First-principles data

| Crystal | Space group | System | Method | Remark | Result |
|---|---|---|---|---|---|
| Cu2Rb2S4Ti | P42/mcm | Sb at the Ti position (Sb(Ti)), 1 in 4 | DFT-LDA | doubtful | net spin moment of the cell 0.087 μB; largest spin moment on one atom 0.026 μB |
| wurtzite-stannite Ag2HgS4Sn | - | Bi at the Sn position (Bi(Sn)), 1 in 4 | PBEsol+D3(BJ) | - | net spin moment of the cell 0.963 μB; largest spin moment on one atom 0.164 μB |
| CdCl2O2PbSr | Cm | neutral Sr monovacancy (V(Sr)), 28-atom cell | r2SCAN meta-GGA | - | net spin moment of the cell 2 μB; largest spin moment on one atom 0.367 μB |
| Ag3F12Sb | P-1 | neutral Ag monovacancy (V(Ag)) (2-fold site), 32-atom cell | r2SCAN meta-GGA | - | net spin moment of the cell 1 μB; largest spin moment on one atom 0.573 μB |
| MgCd2SSe2 | Imm2 | Bi substituting for Se, 1 in 10 | MS-PBEl | - | net spin moment of the cell 0.998 μB; largest spin moment on one atom 0.267 μB |
| AgCl2Li | P-4m2 | neutral Cl monovacancy (V(Cl)), 32-atom cell | DFT (PBEsol) | - | net spin moment of the cell 1 μB; largest spin moment on one atom 0.122 μB |
| BaVS2O8 | R-3 | Cr substituting for V, 1 in 4 | DFT (PBEsol) | - | net spin moment of the cell 13 μB; largest spin moment on one atom 3.315 μB |
| Fe7GaN2 | Fm-3m | neutral N monovacancy (V(N)), 40-atom cell | r2SCAN+rVV10 | doubtful | net spin moment of the cell 71.61 μB |
| double perovskite Ba2LuO6Ta | - | Mo at the Ta position (Mo(Ta)), 1 in 4 | DFT (PBEsol) | - | net spin moment of the cell 1 μB; largest spin moment on one atom 0.520 μB |
| MgZr6Al | P4/mmm | Mn substituting for Mg, 1 in 4 | HSE06 hybrid DFT | doubtful | net spin moment of the cell 3.698 μB |
| MgO3Si perovskite | - | Ti at the Mg position (Ti(Mg)), 1 in 8 | DFT (PBEsol) | - | net spin moment of the cell 2 μB; largest spin moment on one atom 1.379 μB |
| GeO8Ti2Zr | Cmm2 | neutral Ti monovacancy (V(Ti)) (site 1 of 2), 48-atom cell | r2SCAN+D3(BJ)-ATM | - | net spin moment of the cell 2 μB; largest spin moment on one atom 0.725 μB |
| FeNb14W | P4/mmm | neutral Nb monovacancy (V(Nb)) (site 4 of 5), 32-atom cell | DFT-LDA | doubtful | net spin moment of the cell 1.012 μB |
| normal spinel Al2MgO4 | - | Ni at the Mg position (Ni(Mg)), 1 in 8 | r2SCAN meta-GGA | - | net spin moment of the cell 2 μB; largest spin moment on one atom 1.615 μB |
| In2O7Si2 | Fd-3m | As at the O position (As(O)) (4-fold site), 1 in 28 | DFT (PBEsol) | - | net spin moment of the cell 1 μB; largest spin moment on one atom 0.178 μB |
| B2KO6Sb | R-3 | Mo at the Sb position (Mo(Sb)), 1 in 4 | WC | - | net spin moment of the cell 1 μB; largest spin moment on one atom 0.771 μB |
| FeLa2LiO6 | R-3 | Re at the Fe position (Re(Fe)), 1 in 4 | TASK | not the ground state | net spin moment of the cell 7 μB; largest spin moment on one atom 2.310 μB |
| Ba7Sr4Ca | P-3m1 | Y substituting for Sr (site 1 of 2), 1 in 16 | optB88-vdW | doubtful | net spin moment of the cell 0.000 μB; largest spin moment on one atom 0.000 μB |
| MgTe | F-43m | Ge at the Te position (Ge(Te)), 1 in 16 | optPBE-vdW | - | net spin moment of the cell 1.998 μB; largest spin moment on one atom 0.524 μB |
| PbB2Se4 | I422 | P substituting for Se, 1 in 16 | r2SCAN+rVV10 | - | net spin moment of the cell 1 μB; largest spin moment on one atom 0.234 μB |
| K2NaInBr4 | P2/m | Ca substituting for Na, 1 in 4 | DFT (PBEsol) | doubtful | net spin moment of the cell 0.495 μB; largest spin moment on one atom 0.032 μB |
| CN | Pnnm | Se substituting for N, 1 in 32 | PBEsol+SOC | - | net spin moment of the cell 1 μB; largest spin moment on one atom 0.351 μB; largest orbital moment on one atom, in size 0.001 μB |
| Cd2Mn3O8 | C2/m | S substituting for O (site 1 of 3), 1 in 16 | DFT (PBEsol) | not the ground state | net spin moment of the cell 18 μB; largest spin moment on one atom 2.593 μB |
| zinc-blende BeO | - | N at the O position (N(O)), 1 in 27 | DFT-LDA | - | net spin moment of the cell 0.999 μB; largest spin moment on one atom 0.424 μB |